r2SCAN molecular dynamics predicts that one impact of a neutral 8 eV He atom on pristine tungsten (100) surface (incidence ⊥ surface, top-layer W 1.63 Å off the incident axis, another W 1.06 Å off it at depth 1.5 Å, slab T = 0 K, depth from the top host atom (+ below, − above)) (remark: one trajectory, not a mean) has a kinetic energy (KE) of the substrate atoms at a simulation time of 0.7 fs of 0.00 eV, a kinetic energy (KE) of the substrate atoms at a simulation time of 4 fs of 0.00 eV, a kinetic energy (KE) of the substrate atoms at a simulation time of 7.4 fs of 0.00 eV, a kinetic energy (KE) of the substrate atoms at a simulation time of 10.8 fs of 0.00 eV, a kinetic energy (KE) of the substrate atoms at a simulation time of 14.6 fs of 0.01 eV and a kinetic energy (KE) of the substrate atoms at a simulation time of 19 fs of 0.04 eV.

r2SCAN molecular dynamics predicts that one impact of a neutral 25 eV Ar atom on NH2- and NH-containing a-Si3N4 in a rearranged atomic configuration (incident along the normal, on a line that passes 1.32 Å from N 3.1 Å below the top and 1.86 Å from N 2.8 Å below the top, slab at 0 K, depths below the host's highest atom, negative above it) (remark: one trajectory, not a mean; a learned potential made the glass) has a kinetic energy (KE) of the substrate atoms at a simulation time of 1.2 fs of 0.00 eV, a kinetic energy (KE) of the substrate atoms at a simulation time of 7.1 fs of 0.00 eV, a kinetic energy (KE) of the substrate atoms at a simulation time of 13 fs of 0.00 eV, a kinetic energy (KE) of the substrate atoms at a simulation time of 19 fs of 0.02 eV, a kinetic energy (KE) of the substrate atoms at a simulation time of 25.2 fs of 0.36 eV and a kinetic energy (KE) of the substrate atoms at a simulation time of 33.8 fs of 4.82 eV.

r2SCAN molecular dynamics gives one impact of a neutral 4 eV Xe atom on pristine platinum (111) surface (incidence angle 45° from the surface normal, impact parameters 0.94 and 1.90 Å to two top-layer Pt atoms, slab at 0 K, depth measured from the topmost host atom, positive inward) (remark: the total energy wasn't well conserved; one trajectory, not a mean) a kinetic energy (KE) of the substrate atoms at a simulation time of 1.3 fs of 0.00 eV, a kinetic energy (KE) of the substrate atoms at a simulation time of 27.2 fs of 0.00 eV, a kinetic energy (KE) of the substrate atoms at a simulation time of 53.6 fs of 0.00 eV, a kinetic energy (KE) of the substrate atoms at a simulation time of 80.1 fs of 0.00 eV, a kinetic energy (KE) of the substrate atoms at a simulation time of 107.3 fs of 0.02 eV and a kinetic energy (KE) of the substrate atoms at a simulation time of 125.1 fs of 0.15 eV.

r2SCAN molecular dynamics predicts that one impact of a neutral 25 eV Ar atom on fluorinated monoclinic HfO2(-111), with 18.3 F per nm² (incident along the normal, aimed at a point 0.1 Å from the middle of the widest gap between the top atoms, on a line that passes 1.73 Å from F 1.0 Å above the top and 1.85 Å from F 0.3 Å above the top, slab at 0 K, depths below the host's highest atom, negative above it) (remark: one trajectory, not a mean) has a kinetic energy (KE) of the substrate atoms at a simulation time of 39 fs of 8.63 eV, a kinetic energy (KE) of the substrate atoms at a simulation time of 48.8 fs of 9.60 eV, a kinetic energy (KE) of the substrate atoms at a simulation time of 59.2 fs of 9.15 eV, a kinetic energy (KE) of the substrate atoms at a simulation time of 69.4 fs of 6.71 eV, a kinetic energy (KE) of the substrate atoms at a simulation time of 79.7 fs of 7.09 eV and a kinetic energy (KE) of the substrate atoms at a simulation time of 90 fs of 7.37 eV.

r2SCAN molecular dynamics gives one impact of a neutral 15 eV Ar atom on single MoS2 sheet (incident along the normal, aimed at a point 0.1 Å from the highest atom, which is S, on a line that passes 0.10 Å from S at the top and 1.73 Å from Mo 1.6 Å below the top, slab at 0 K, depths below the host's highest atom, negative above it) (remark: one trajectory, not a mean) a kinetic energy (KE) of the substrate atoms at a simulation time of 1.3 fs of 0.00 eV, a kinetic energy (KE) of the substrate atoms at a simulation time of 8.9 fs of 0.00 eV, a kinetic energy (KE) of the substrate atoms at a simulation time of 16.7 fs of 0.02 eV, a kinetic energy (KE) of the substrate atoms at a simulation time of 25.1 fs of 0.82 eV, a kinetic energy (KE) of the substrate atoms at a simulation time of 29.4 fs of 2.48 eV and a kinetic energy (KE) of the substrate atoms at a simulation time of 56.8 fs of 5.47 eV.

r2SCAN molecular dynamics predicts that one impact of a neutral 5 eV H atom on bare Si(100), with buckled dimers (p(2×2)) (incident along the normal, aimed at a point 0.1 Å from the highest Si atom, on a line that passes 0.10 Å from Si at the top and 1.82 Å from Si 1.4 Å below the top, slab at 0 K, depths below the host's highest atom, negative above it) (remark: one trajectory, not a mean) has a kinetic energy (KE) of the substrate atoms at a simulation time of 10.5 fs of 1.03 eV, a kinetic energy (KE) of the substrate atoms at a simulation time of 12.5 fs of 0.95 eV, a kinetic energy (KE) of the substrate atoms at a simulation time of 14.7 fs of 0.91 eV and a kinetic energy (KE) of the substrate atoms at a simulation time of 57.7 fs of 0.70 eV.

r2SCAN molecular dynamics gives one impact of a neutral 25 eV Ar atom on a-SiO2 with 1.4 free OH/nm² (incident along the normal, on a line that passes 1.52 Å from O 3.6 Å below the top and 1.12 Å from O 6.3 Å below the top, slab at 0 K, depths below the host's highest atom, negative above it) (remark: the total energy wasn't well conserved; one trajectory, not a mean; a learned potential made the glass) a kinetic energy (KE) of the substrate atoms at a simulation time of 37.5 fs of 1.63 eV, a kinetic energy (KE) of the substrate atoms at a simulation time of 44.3 fs of 3.55 eV, a kinetic energy (KE) of the substrate atoms at a simulation time of 67.5 fs of 8.01 eV, a kinetic energy (KE) of the substrate atoms at a simulation time of 129 fs of 9.16 eV, a kinetic energy (KE) of the substrate atoms at a simulation time of 250.5 fs of 6.08 eV and a kinetic energy (KE) of the substrate atoms at a simulation time of 372 fs of 4.56 eV.

r2SCAN molecular dynamics predicts that one impact of a neutral 14 eV Ar atom on (0001) face of graphite (incidence angle 60° from the surface normal, impact parameters 1.42 and 1.17 Å to two top-layer C atoms, slab at 0 K, depth measured from the topmost host atom, positive inward) (remark: one trajectory, not a mean) has a kinetic energy (KE) of the substrate atoms at a simulation time of 45.6 fs of 0.88 eV, a kinetic energy (KE) of the substrate atoms at a simulation time of 51.2 fs of 1.63 eV, a kinetic energy (KE) of the substrate atoms at a simulation time of 70.3 fs of 1.62 eV, a kinetic energy (KE) of the substrate atoms at a simulation time of 89.4 fs of 2.07 eV, a kinetic energy (KE) of the substrate atoms at a simulation time of 117.9 fs of 1.89 eV and a kinetic energy (KE) of the substrate atoms at a simulation time of 137 fs of 1.55 eV.

r2SCAN molecular dynamics gives one impact of a neutral 25 eV H atom on pristine molybdenum (110) surface (θi = 0° from the normal, aim point 0.1 Å off the topmost Mo, impact parameter b = 0.10 Å (top Mo) and 1.47 Å (Mo, 2.1 Å deep), T_slab = 0 K, depth = 0 at the topmost host atom, positive downward) (remark: one trajectory, not a mean; leaves out the loss to the electrons, which may be larger) a kinetic energy (KE) of the substrate atoms at a simulation time of 0.1 fs of 0.00 eV, a kinetic energy (KE) of the substrate atoms at a simulation time of 1 fs of 0.00 eV, a kinetic energy (KE) of the substrate atoms at a simulation time of 1.9 fs of 0.00 eV, a kinetic energy (KE) of the substrate atoms at a simulation time of 2.8 fs of 0.02 eV, a kinetic energy (KE) of the substrate atoms at a simulation time of 3.4 fs of 0.26 eV and a kinetic energy (KE) of the substrate atoms at a simulation time of 4.3 fs of 0.97 eV.

r2SCAN molecular dynamics predicts that one impact of a neutral 15 eV Ar atom on pristine ruthenium (0001) surface (at normal incidence, aiming point 0.1 Å from the center of the largest gap between surface atoms, line of incidence 1.46 and 1.58 Å from two surface Ru atoms, substrate at 0 K, depths relative to the highest substrate atom, positive into the substrate) (remark: one trajectory, not a mean) has a kinetic energy (KE) of the substrate atoms at a simulation time of 177.7 fs of 6.92 eV.

r2SCAN molecular dynamics predicts that one impact of a neutral 25 eV Ar atom on bare Cu(111) (incident along the normal, on a line that passes 0.71 Å from Cu at the top and 1.90 Å from Cu at the top, slab at 0 K, depths below the host's highest atom, negative above it) (remark: one trajectory, not a mean) has a kinetic energy (KE) of the substrate atoms at a simulation time of 161.2 fs of 5.43 eV.

r2SCAN molecular dynamics predicts that one impact of a neutral 25 eV Ar atom on bare Si0.5Ge0.5(100), with buckled dimers (p(2×2)) (incident along the normal, on a line that passes 0.68 Å from Ge 4.4 Å below the top and 1.25 Å from Si 5.8 Å below the top, slab at 0 K, depths below the host's highest atom, negative above it) (remark: one trajectory, not a mean) has a kinetic energy (KE) of the substrate atoms at a simulation time of 38.1 fs of 0.64 eV, a kinetic energy (KE) of the substrate atoms at a simulation time of 45.3 fs of 1.11 eV, a kinetic energy (KE) of the substrate atoms at a simulation time of 54.7 fs of 5.47 eV, a kinetic energy (KE) of the substrate atoms at a simulation time of 94 fs of 13.89 eV, a kinetic energy (KE) of the substrate atoms at a simulation time of 215.2 fs of 6.90 eV and a kinetic energy (KE) of the substrate atoms at a simulation time of 359.2 fs of 4.15 eV.